First-principles data

GGA-PBEsol run on manganese monophosphide, thin film exposing the (100) face, ca. 10 Å thick, outermost phosphorus exchanged for arsenic finished: net magnetic moment = 0.89 μB/atom
GGA-PBEsol run on SnGe7Si4 (P3m1), neutral V_Si center (site 4 of 4), 36 atoms per supercell finished: calculated gap between filled and empty levels = 0.000 eV
GGA-PBE run on Ga2Al2PN3(110) (Fmm2), 7.2-Å-thick slab finished: ionization energy = 4.33 eV
GGA-PBE run on niobium metal (Im-3m) finished: lattice constant a = 3.307 Å; vs experimental value: a = 3.295 Å (bcc (A2))